InGaZnO$_{4}$ with an amorphous structure, O atom (bonded to 1 In, 1 Ga and 1 Zn; to 1 In, 1 Ga and 2 Zn without the defect; 3.54 Å from the defect) at interstitial H (charge -1; as a hydroxyl; nearest metals Ga at 2.3 Å, Ga at 2.4 Å, Ga at 2.7 Å, Zn at 2.7 Å and Zn at 2.7 Å) / HSE06 on r2SCAN geometries (remark: such values missed their lab check; a learned potential made the glass; the structure isn't a minimum in HSE06; it may ionize in a larger cell; metals trap two of the electrons, and in HSE06 such forms are almost never as stable as charge +1; includes a lasting rearrangement of the glass; the sign means little, as η is near 1) / C_Q(¹⁷O): 4.74 MHz